{"compound": "CuLu₂LiTe₄", "space_group": "#2", "method": "r2SCAN+rVV10", "ΔH_f [eV atom⁻¹]": -1.2}
{"compound": "Mo₃Mg₂O₈", "space_group": "#186", "method": "r2SCAN", "ΔH_f [eV atom⁻¹]": -2.4}
{"compound": "NASICON Zr₂Na₄Si₃O₁₂", "method": "r2SCAN", "ΔH_f [eV atom⁻¹]": -3.0, "expt.": "formation enthalpy -1519.3 kcal/mol (298 K)"}
{"compound": "2H-NbLiS₂", "space_group": "#194", "method": "r2SCAN+rVV10", "ΔH_f [eV atom⁻¹]": -1.5}